Calculated properties

1. OH-terminated m-HfO2(-111) (terminal OH: 2.3 nm⁻², bridging OH: 2.3 nm⁻²), S atom (bonded to 2 H, and to Hf of the surface; donating an H bond to O) of intact adsorbed H2S, surface concentration Γ = 0.76 nm⁻²: r2SCAN+rVV10 shortest bond length S-H 1.35 Å, longest bond length S-H 1.40 Å, bond length S-Hf (to the surface) 2.82 Å, hydrogen-bond length from H to its acceptor (donated to O) 1.68 Å, height above the adsorbate-free surface's top heavy atom 0.9 Å
2. zinc-blende ZnS(110), with one H2S for each top Zn, a third of them split into SH and H, surface S atom (bonded to 2 H and Zn; donating 2 H bonds to S; 0.1 Å below the surface's top heavy atom; one of 4 alike): r2SCAN+rVV10 (remark: the surface is metastable, as it has a lower form) shortest bond length S-H 1.36 Å, longest bond length S-H 1.38 Å, bond length S-Zn 2.43 Å, shortest hydrogen-bond length from H to its acceptor (donated to S) 2.25 Å